CaLaIn in P63/mmc, (11-23) surface / r²SCAN / surface energy per unit area: 0.95 J m⁻²
Ag24TeS7F8 in R3, (01-12) surface / r²SCAN / surface energy per unit area: 0.33 J m⁻²
(010) Sm3Rh2Ge3 surface in Cmcm / r²SCAN / surface energy per unit area: 0.89 J m⁻²
(121) Sc3MoN4 surface in P2/c / r²SCAN / surface energy per unit area: 1.47 J m⁻²
In2SnTe in R3m, (11-23) surface / r2SCAN+rVV10 / surface energy per unit area: 0.46 J m⁻²
(111) Pt5CdP surface in P4/mmm / r²SCAN (remark: perhaps lowered by a distortion) / surface energy per unit area: 1.47 J m⁻²
(110) A-site-ordered perovskite SmCu3Mn4O12 surface / r²SCAN / surface energy per unit area: 1.47 J m⁻²
(131) CrB-type HfPt surface / r²SCAN / surface energy per unit area: 1.99 J m⁻²
(010) CrB-type nickel monoboride surface, spin-paired calculation / r2SCAN+rVV10 / surface energy per unit area: 2.30 J m⁻²
(110) LaNi4Zn8 surface in I4/mmm, spin-paired calculation / r²SCAN / surface energy per unit area: 1.36 J m⁻²
(001) La3Ni3Al surface in Cmcm, spin-paired calculation / r²SCAN / surface energy per unit area: 0.92 J m⁻²
(110) CdZnGe2As4 surface in I-4 / r²SCAN / surface energy per unit area: 0.63 J m⁻²